Compound & Space group & Case & Theory & Calculated E$_{gap}$ [eV] & experiment \\
\hline
ScLuTe$_2$Se$_2$ & C2/c, monoclinic & - & HSE06 hybrid DFT & 1.05 & - \\
CuAl2-type CrSb2 & I4/mcm & no spin & r2SCAN meta-GGA & 0.00 & CrSb2 (marcasite/loellingite type, Pnnm): band gap = 0.14 eV (200 to 260 K, thermal gap, from slope Eg/2kT, resistivity vs temperature) \\
WHfO$_5$ & P$\bar{1}$, triclinic & - & r2SCANh & 4.21 & - \\
Cs2SbAs & P212121 & - & r2SCAN+rVV10 & 0.83 & - \\